First-principles data

With PBEsol on HSE06 geometries, we obtain for B on C's site next to Ge on Si's site in 4H-SiC [P63mc] (4H polytype, charge +1, spin 1, on the hexagonal site of Si and the quasi-cubic site of C, about C1 symmetry, nucleus: Si with 3 C at 1.87 to 1.88 Å and 1 B at 2.00 Å, 2.0 Å from the atom with the most spin) (remark: the ground state is unsure; the isotropic part lacks core polarization) a ²⁹Si Fermi contact term of -3.58 MHz and a ²⁹Si anisotropic HFCC A_aniso (A∥ = A_iso + 2A_aniso) of -5.76 MHz.
Calculations on Bi(Si)-Si(i) in diamond cubic Si [Fd-3m] (charge 0, spin 1/2, about Cs symmetry, nucleus: Si with 4 Si at 2.29 to 2.36 Å, 3.69 Å from the atom with the most spin, mean of 2 alike) with PBEsol on HSE06 geometries (remark: the isotropic part lacks core polarization) yield a ²⁹Si Fermi contact term of -33.6 MHz and a ²⁹Si anisotropic HFCC A_aniso (A∥ = A_iso + 2A_aniso) of -1.46 MHz.
Calculations on Re on Si's site in β-Si3N4 [P63/m] (charge 0, spin 1/2, about Cs symmetry, nucleus: Si with 4 N at 1.69 to 1.74 Å, 3.03 Å from the atom with the most spin, mean of 2 alike) with HSE06 (remark: the isotropic part lacks core polarization) yield a ²⁹Si Fermi contact term of 3.90 MHz and a ²⁹Si anisotropic HFCC A_aniso (A∥ = A_iso + 2A_aniso) of -0.66 MHz.
With r2SCAN on HSE06 geometries, we obtain for Re(Si) in zinc blende SiGe (an ordered alloy, charge 0, spin 1/2, about D2d symmetry, nucleus: Si with 4 Ge at 2.40 to 2.41 Å, 3.93 Å from the atom with the most spin, mean of 8 alike) (remark: the isotropic part lacks core polarization) a ²⁹Si Fermi contact term of -26.5 MHz and a ²⁹Si anisotropic HFCC A_aniso (A∥ = A_iso + 2A_aniso) of -2.67 MHz.